First-principles data

With r2SCAN on HSE06 geometries, we obtain for the complex formed by an As dopant on a N site and a Sc dopant on a Ga site in hexagonal GaN (charge +2, spin 1, about Cs symmetry, nucleus: Ga with 4 N at 1.92 to 1.97 Å, 5.01 Å from the atom with the most spin, mean of 2 alike) an e²qQ/h for ⁶⁹Ga of 11.4 MHz and a Voronoi atomic spin population ρ of 0.005 electrons.